Computed values

Compound & Space group & Case & Functional & Remark & Result \\
\hline
CaMgAuIn & Cmc21 & - & DFT-PBEsol & - & electronic density of states near the Fermi level (within about 0.2 eV) 0.431 states/eV per atom \\
Mn2FeGe & - & (110)-cut slab, film thickness ~8 Å & DFT-PBEsol & doubtful & electronic density of states near the Fermi level (within about 0.2 eV) 1.026 states/eV per atom; spin polarisation of the electronic states near the Fermi level 8.40 %; largest atomic spin magnetic moment 2.737 Bohr magnetons \\
Zr3VSe8 & R-3m & sheet, 2 layers & rVV10 & - & electronic density of states near the Fermi level (within about 0.2 eV) 0.455 states/eV per atom; spin polarisation of the electronic states near the Fermi level 84.35 %; largest atomic spin magnetic moment 1.272 Bohr magnetons \\
LaPt2ZnSi & P4/nmm & (100) surface, 4.2 Å film & DFT-PBEsol & - & electronic density of states near the Fermi level (within about 0.2 eV) 0.591 states/eV per atom \\
Nb3Ru4Cu(100) & I4/mmm & 11.0-Å-thick slab & DFT-PBEsol & - & electronic density of states near the Fermi level (within about 0.2 eV) 0.640 states/eV per atom \\
Cr4AuGeC2(11-20) & P-6m2 & 5.8-Å-thick slab & DFT-HSE06 & - & electronic density of states near the Fermi level (within about 0.2 eV) 0.236 states/eV per atom; spin polarisation of the electronic states near the Fermi level 4.25 %; largest atomic spin magnetic moment 2.776 Bohr magnetons \\
IrNi & R-3m & - & rev-vdW-DF2 & - & electronic density of states near the Fermi level (within about 0.2 eV) 1.520 states/eV per atom; Fermi velocity averaged over the Fermi surface 3.496 10⁵ m/s \\
Co2GaGe2 & P-3m1 & - & DFT (LDA) & - & electronic density of states near the Fermi level (within about 0.2 eV) 0.327 states/eV per atom; G_H 67.03 GPa; Young's modulus (Voigt–Reuss–Hill average) 176.8 GPa; elastic stiffness constant C11 232.8 GPa; elastic stiffness constant C12 106.1 GPa; elastic stiffness constant C13 115.7 GPa \\